| crystal | space group | functional | result |
|---|---|---|---|
| Ti8Co3Ag | P4/mmm, tetragonal | HSE06 hybrid DFT | density of states within about 0.4 eV of the Fermi level 0.519 states/eV per atom; spin polarisation near the Fermi level 10.57 %; largest spin moment on one atom 1.604 μB |
| Ta2Pt9Ni | P4/mmm, tetragonal | PBEsol+SOC | density of states within about 0.4 eV of the Fermi level 0.748 states/eV per atom; largest spin moment on one atom 0.426 μB; largest orbital moment on one atom, in size 0.030 μB |